A Zr substitutional on Ta (site 3 of 3) in VTiTa3C5 in R3m (1-in-12 replacement) was studied in TM (remark: doubtful: the cells may differ in a second way, such as a distortion that only some of them made, so their differences needn't come from the stated change), where its density of states within about 0.4 eV of the Fermi level equals 0.327 states/eV per atom.

NiCo2Ti in P4/mmm was studied in BEEF-vdW, where its density of states within about 0.4 eV of the Fermi level equals 0.863 states/eV per atom, its spin polarisation near the Fermi level equals -61.56 % and its largest spin moment on one atom equals 1.030 μB.

Within PBEsol, P substituting for N in Ti3Zn3N in Fd-3m (1 in 4) is found to have a density of states within about 0.4 eV of the Fermi level of 0.708 states/eV per atom.

A neutral vacancy on the vanadium sublattice in V2Te3 in R-3c (30-atom supercell) was studied in r2SCAN+D3(BJ)-ATM, where its density of states within about 0.4 eV of the Fermi level equals 0.769 states/eV per atom, its spin polarisation near the Fermi level equals 1.17 %, its net spin moment of the cell equals 1.893 μB and its largest spin moment on one atom equals 2.196 μB.

A neutral Sn-on-Si antisite defect (next to 4 Ge) in SnSi7C2Ge6 in Imm2 (32-atom supercell) was studied in HISS, where its density of states within about 0.4 eV of the Fermi level equals 0.105 states/eV per atom.

Within HSE06, Cd substituting for Ti (next to 10 Pd and 4 Ti) in Ti3Pd5 in P4/mmm (1 in 12) is found to have a density of states within about 0.4 eV of the Fermi level of 0.524 states/eV per atom.

The neutral Ni self-interstitial in NiNbBaAs2 in I-4m2 (25-atom supercell) was studied in r2SCAN, where its density of states within about 0.4 eV of the Fermi level equals 0.461 states/eV per atom.

Within PBEsol, fluorite-type cobalt disilicide is found to have a density of states within about 0.4 eV of the Fermi level of 0.390 states/eV per atom.

Within optB88-vdW, an O substitutional on N in ε-dititanium nitride in P42/mnm (1-in-8 replacement) is found to have a density of states within about 0.4 eV of the Fermi level of 0.540 states/eV per atom.

Sc2SnS4 in P4/mmm was studied in optB88-vdW, where its density of states within about 0.4 eV of the Fermi level equals 0.307 states/eV per atom.

Within r2SCAN, Cu3CaS3 in R-3 is found to have a density of states within about 0.4 eV of the Fermi level of 0.636 states/eV per atom.

Sc8In2AlGa in Imm2 was studied in PBEsol, where its density of states within about 0.4 eV of the Fermi level equals 1.153 states/eV per atom, its highest zone-centre vibration of the computed cell equals 279.1 cm⁻¹ and its energy of mixing from Sc4InAl and Sc4InGa in the P-6m2 structure equals -1.954 meV/atom.